| Compound | Space group | Case | Functional | Remark | Result |
|---|---|---|---|---|---|
| the reaction Rh(hfac)(CO)2* → Rh(CO)2* + hfac* on Rh(111) | - | hfac: hexafluoroacetylacetonate | rev-vdW-DF2 | this method puts whole depositions too far uphill | reaction energy at infinite separation of the adsorbed species 0.13 eV |
| non-crystalline InGaZnO4 | - | O atom (neighbours Ga at 1.79 Å (which has 4 O), Ga at 1.80 Å (4 O); 2.88 Å from the defect) at an O vacancy holding one H (charge -1; as H on metal; the missing O was bonded to 1 In, 1 Ga and 1 Zn; nearest metals Zn at 2.0 Å, In at 2.1 Å, Ga at 2.2 Å, Ga at 2.6 Å and Ga at 2.9 Å) | LAK on r²SCAN geometries | such values missed their lab check; a learned potential made the glass; it may ionize in a larger cell; metals trap two of the electrons, and in HSE06 such forms are almost never as stable as charge +1 | ¹⁷O quadrupole coupling C_Q (eQV_zz/h) -5.22 MHz; EFG asymmetry parameter η 0.86 |
| Si(100)-(2×1) surface with every surface dimer terminated by one Cl per atom | - | etch step (*Ge)2(*SiCl)SiCl + Cl2(g) → (*Ge)2SiCl2 + *SiCl2 (Cl2 breaking the Si-Si dimer bond; Ge in place of two of the site's Si neighbours), in-plane supercell area: 1.18 nm2 | RPBE//r²SCAN+rVV10 | not checked against measurements | adsorption energy before reaction (negative if bound) 0.11 eV; reaction energy from the separated reactants to the product -0.02 eV |
| solution-phase equilibrium H2PO4⁻ + [Ba(H2O)9]²⁺ ⇌ [Ba(H2PO4)(H2O)8]⁺ + H2O (solvent: water) | - | ligand, in any protonation state: phosphate | ωB97M-V/SMD//B3LYP-D4 with no outer waters | this method missed its lab check; the method's mean absolute error on like measurements is 8.1 log units | log K for binding at 25 °C 0.9; ΔG° of reaction at 25 °C -5.3 kJ mol⁻¹ |
| bare (0001) face of ruthenium | - | bis(ethylcyclopentadienyl)ruthenium adsorbed on a full inhibitor layer of benzotriazole (bound by benzotriazole → C6H5N3*; 1.9 per nm²), 1.57 nm² periodic slab model | optB88-vdW//r²SCAN+rVV10 | not checked against measurements | E_ads of the molecule (negative = bound) -1.22 eV |
| Mg-doped wurtzite ZnO with Mg on 50% of cation sites, confined to alternate (0001) planes | - | stress: 0, cell: Zn24Mg24O48, polarization switching: homogeneous, path: via layered hexagonal | HSE06 on r²SCAN+rVV10 geometries | not checked against measurements | switching barrier Eb 48.2 meV per formula unit |
| an isolated pair of neutral Sn and Re atoms | - | lowest electronic state found, relative to the separate atoms | scalar-relativistic Hartree-Fock | not checked against measurements; lacks spin-orbit coupling, which matters here | interatomic potential at 1.8 Å 12.11 eV; interatomic potential at 2 Å 4.864 eV; interatomic potential at 2.2 Å 1.447 eV; interatomic potential at 2.4 Å -0.101 eV |
| oxygen atom at a regular site near the amorphous Al2O3/amorphous InGa3Zn2O8 interface | - | 1.6 Å into the amorphous InGa3Zn2O8 from interface 2, total charge +1, reaction: O-H → H on another O, sought towards the channel's middle | HSE06 + transition-state theory with a kT/h prefactor | one path at one site in one model; not checked against measurements | log10 of the ZPE-corrected forward rate constant in s⁻¹ at 125 °C 7.2; log10 of the ZPE-corrected forward rate constant in s⁻¹ at 400 °C 9.8 |
| formation of IrH2Cl(CO)3 from IrCl(CO)3 and H2 by gas-phase oxidative addition | - | - | PW6B95-D3(BJ)//ωB97X-D3(BJ) | the same calculation in ωB97M-V missed its lab check on activation energies | ΔH‡(298 K) relative to separated reactants on the singlet surface 58.7 kJ mol⁻¹ |
| α-quartz SiO2 | P3221 | Au on Si's site, charge -2, spin 1/2, about C1 symmetry, nucleus: Au with 4 O at 1.97 to 2.38 Å, part of the defect and with the most spin | PBEsol on HSE06 geometries | - | net spin within the atom's Voronoi cell 0.526 electrons |
| Al(N(CH3)2)2I adsorbed on Al-terminated γ-TiAl(110) | - | - | optB88-vdW//rev-vdW-DF2 | the same calculation in rev-vdW-DF2 missed its lab check | adsorption energy (negative values indicate binding) -2.95 eV; ΔE_form, energy zero set by solid Al and CH4, NH3, HI and H2 gases -0.96 eV |
| restructured surface of fluorine-containing amorphous Al2O3 following uptake of 5.4 HF per nm² | - | in-plane supercell area: 1.11 nm2 | r²SCAN+rVV10 | a rebuilt layer, which a real surface needn't reach; from a provisional projection; one patch of a glass that a learned potential made | average ICOHP of intact back bonds to F and O before modification, for surface Al that bonds to 1 added F -5.72 eV; average ICOHP per intact back bond to F or O on the modified surface, for surface Al coordinated by 1 added F -5.35 eV |
| gaseous ZnEt(SH) | - | name: ethyl(sulfanyl)zinc | binary-encounter-Bethe (BEB) theory on Hartree-Fock orbitals with an ωB97M-V threshold | not checked against measurements | peak total electron-impact ionisation cross-section 12.4 Å²; E(σ_max) for electron-impact ionization 70 eV |
| unpassivated clean GaN(10-10) surface | - | reaction H2O(g) → OH* + H* (dissociative adsorption; OH goes to the Ga atom and H to the N atom) at two top atoms that surface each other across a trough (bare Ga and bare N), 1.32 nm² simulation cell | ωB97M-V//r²SCAN+rVV10 | not checked against measurements | reaction energy relative to the separated reactants -2.16 eV |
| monolayer MoS2 with 2.9 × 10¹⁴ cm⁻² of its sulfur atoms replaced by oxygen | - | removal of one surface atom as SO2(g), in-plane supercell area: 1.40 nm2 | RPBE//r²SCAN+rVV10 | not checked against measurements; an upper bound | ΔE_rem (minimum over sites found, any ligands supplied by the surface) 6.76 eV |
| a free-standing (110) film of 6 cation layers cut from tetragonal (P42/nmc) HfO2 | - | indexed on a 3.6 × 3.6 × 5.2 Å cell, with 1 HCl taken up on each face per 26 Å² cell | HSE06 on r²SCAN+rVV10 geometries | not checked against measurements; the film left that phase as it relaxed, and what it became depends on the search; sensitive to the arrangement of H; the k-mesh can miss a band edge | mean ionization potential (IP) of the top and bottom surfaces 8.38 eV; average electron affinity (EA) of the top and bottom surfaces 3.21 eV; theoretical VBM–CBM gap (counting any surface states) 5.2 eV |
| [WOF4(OH)]⁻ + HF = [WOF5]⁻ + H2O (aqueous) | - | - | DLPNO-CCSD(T)/CBS//B3LYP-D4 plus ωB97M-V/SMD solvation with no outer waters | not checked against measurements, and ωB97M-V/SMD's mean absolute error on binding constants is 8.1 log units | log_10 K (25 °C) 2.9 |
| reaction Al(CH3)(Cp)* → Al(CH3)* + (Cp)* on Al-terminated θ-CuAl2(001) | - | - | harmonic transition-state theory on rev-vdW-DF2 | this method missed its lab check on barriers | log10 of the site-normalized backward rate constant in s⁻¹ at unit coverages, 300 °C 9.0 |
| amorphous mixed oxide of indium, gallium and zinc in the atomic proportions 5:1:6 | - | In atom (bonded to 6 O; to 5 O without the defect; 3.46 Å from the defect) at interstitial H (charge -1; as a hydroxyl; nearest metals Zn at 2.4 Å, Zn at 2.5 Å, Zn at 2.5 Å, Ga at 2.7 Å and In at 2.8 Å) | LAK on r²SCAN geometries | such values missed their lab check, which had only other elements; a learned potential made the glass; it may ionize in a larger cell; metals trap two of the electrons, and in HSE06 such forms are almost never as stable as charge +1; includes a lasting rearrangement of the glass | C_Q (e²qQ/h) of ¹¹⁵In 259 MHz |
| cubic germanium | Fd-3m, No. 227 | Ge recoil, 144-atom simulation box at 0 K, 4 bonded Ge neighbours, knock-on along [-0.04 -0.73 1] at 35° to the direction towards one of them, Ge atom 4.0 Å forward along the recoil axis and 0.6 Å off it | r²SCAN molecular dynamics | not checked against measurements; from the kinematics of one head-on collision with a free atom | threshold Xe ion energy for any lasting displacement damage 53.5 eV; knock-on threshold Eth (incident electron energy, any stable defect) 875 keV |
| (10-10)-oriented 180° domain wall in CuBr with the wurtzite structure | - | IDB* boundary on {10-10}, -3% equibiaxial strain ⊥ c | DFT-PBEsol | not checked against measurements | domain-to-domain polarization change, ΔP 68.8 μC/cm2 |
| an isolated pair of neutral Be and W atoms | - | lowest electronic state found, head-on collision, by centre-of-mass energy | scalar-relativistic ωB97M-V | not checked against measurements | r_min at 300 eV 0.579 angstrom; r_min at 1000 eV 0.3864 angstrom; r_min at 3000 eV 0.2472 angstrom |
| cubic carbon | Fd-3m, No. 227 | divacancy (VC–VC), charge +1, spin 1/2, about Cs symmetry, nucleus: C with 4 C at 1.54 to 1.56 Å, 2.43 Å from the atom with the most spin, mean of 2 alike, the lower in isotropic coupling's size of 2 such | PBEsol on HSE06 geometries | may be spin-contaminated | A_iso(¹³C) 12.7 MHz; b(¹³C) (where A∥ = a + 2b) 1.90 MHz; net spin within the atom's Voronoi cell 0.015 electrons |
| isolated Mo atom on defective free-standing ML 1T-SnS2 (one V_S, upper S sublayer) | - | - | r²SCAN+rVV10 | not checked against measurements; the highest hop lies on one face, not in the crossing | out-of-plane migration barrier through the layer, starting at the deepest site 2.62 eV |